Calculated properties

r²SCAN run on CsRbK2Cd4As4 (C2/m), -1.2% uniaxial strain along [001] (remark: without LO-TO splitting) finished: ω_max(Γ) = 205 cm⁻¹
HSE run on LaTi2AlC (P4/mmm, #123) finished: elastic stiffness coefficient c44 = 31.71 GPa, ν_H = 0.284, longitudinal sound velocity v_l (polycrystalline) = 6.081 km s⁻¹, transverse elastic wave velocity in the polycrystal = 3.338 km s⁻¹, Debye temperature (elastic) = 417.2 K
PET-OMAD-S (machine-learned potential) run on Cu2AgC3N3S3 (Cm) finished: formation energy from the elements = 0.2 eV/atom
SCAN run on NbPtCu2 (P4/mmm, #123) finished: formation energy from the elements = -0.1 eV/atom
vdW-DF-cx run on dhcp palladium, uniaxial [11-20] strain of +0.8% finished: average DOS within approximately ±0.2 eV of the Fermi level = 2.167 states/eV per atom, average electron speed at the Fermi level = 2.361 10⁵ m/s, E_strain = 0.377 meV per atom, uniaxial stress (tension positive) = 0.967 GPa
HISS run on NbSi (P213) finished: mean atomic volume = 16 Å3/atom
GGA-PBEsol run on La2IrGaSb (P4/mmm, #123) finished: formation energy from the elements = -0.8 eV/atom
TASK run on CsMg4P3 (P4/mmm, #123) finished: theoretical energy gap = 2.3 eV
HSE run on Ca2PtGaO6 (R-3, #148), under 8 GPa finished: mean atomic volume = 11 Å3/atom
HSEsol run on K4IClBr2 (I-4) finished: theoretical energy gap = 5.0 eV
HSE run on BaMgAg2V2O8 (P-3), +1.5% uniaxial strain along [1-100] finished: theoretical min. direct gap = 4.658 eV, E_strain = 0.932 meV per atom, uniaxial stress (tension positive) = 1.469 GPa
PET-OMat-S (machine-learned potential) run on hcp elemental silver (P6_3/mmc, #194), +2.25% shear deformation between [0001] and [11-20] finished: E_strain = 0.671 meV per atom, shear component of the stress tensor = 0.496 GPa
r²SCAN run on Ca8Zn3Ag (P422, #89) (remark: without LO-TO splitting) finished: ω_max(Γ) = 178 cm⁻¹
vdW-DF3-opt2 run on orthorhombic potassium niobium oxide, +2.25% shear deformation between [001] and [100] finished: theoretical energy gap = 2.1 eV
PET-OMAD-S (machine-learned potential) run on BiCuO2 (P6_3/mmc, #194) finished: elastic stiffness coefficient c44 = 7.60 GPa, ν_H = 0.414
PET-OMAD-S (machine-learned potential) run on MgO (magnesia) (P4_2/mnm, #136) finished: lattice thermal conductivity at 300 K, averaged over x, y and z = 68.47 W/mK, 300 K lattice thermal conductivity (LTC) transverse to the c axis = 61.51 W/mK, κ_L,c(300 K) = 82.40 W/mK, average κ_L at 300 K (isotopically pure) = 73.99 W/mK [lab value: MgO (Fm-3m): thermal conductivity 34.3 W/(m K) (ceramic, 293 K, 3-7% porosity), thermal conductivity 40 W/(m K) (ceramic, 298 K, approximate typical value, dense, fine-grained), thermal conductivity 38 W/(m K) (ceramic, 298 K)]
GGA-PBEsol run on Sc2Pd2CuAu (Amm2, #38), in the Sc2Pd2AgAu lattice finished: average DOS within approximately ±0.2 eV of the Fermi level = 0.609 states/eV per atom
HSE run on Fr2PdPtH4 (Amm2, #38) finished: mean atomic volume = 23 Å3/atom
AM05 run on Ca4PAsO (I4mm, #107) finished: theoretical energy gap = 1.2 eV
GGA-PBEsol run on SrCuInSe3 (P21/m) (remark: without LO-TO splitting) finished: ω_max(Γ) = 203 cm⁻¹
HSE run on In7NSb6 (R3m) finished: theoretical energy gap = 0.0 eV
optPBE-vdW run on LiMgBO3 (lithium magnesium borate) (P-1, #2), in the LiCdBO3 lattice finished: theoretical energy gap = 4.3 eV
r²SCAN run on NaGaIn2Cl6 (R-3, #148) finished: formation energy from the elements = -1.3 eV/atom
GGA-PBEsol run on CuAl3 (Pmmn, #59) finished: mean atomic volume = 15 Å3/atom
rVV10 run on Hf2Se3Te (P3m1), -1.5% uniaxial strain along [1-100] (remark: without LO-TO splitting) finished: ω_max(Γ) = 212 cm⁻¹
r2SCAN+D4 run on Ca3BSbO3 (P6_3/mmc, #194) finished: mean atomic volume = 18 Å3/atom
r²SCAN run on Mg3Te2Cl2 (I2_13, #199) finished: static dielectric constant κ = 17
HSE run on ordered Cd0.4Mg0.6S0.4Te0.6 (R3m, #160), (0001) in-plane biaxial strain of +1% finished: theoretical energy gap = 1.5 eV
PET-MAD-S 1.6 (machine-learned potential) run on AgCuCdSnSeS3 (P1, #1), (010) in-plane biaxial strain of -3% finished: minimum optical phonon frequency ω_min at the Γ point (imaginary modes negative) = 34.43 cm⁻¹
DFT-LDA run on Sn6S5Se (P-3m1, #164) (remark: without LO-TO splitting) finished: ω_max(Γ) = 229 cm⁻¹
r2SCAN+D3(BJ) run on ordered Ba1.5Ca2.5Cd (P1, #1) finished: theoretical energy gap = 0.0 eV
r2SCAN+D3(BJ)-ATM run on Ag2SiS3 (Cc, #9) (remark: doubtful) finished: direction-averaged hole mass m_h (harmonic mean) = 1.685 m₀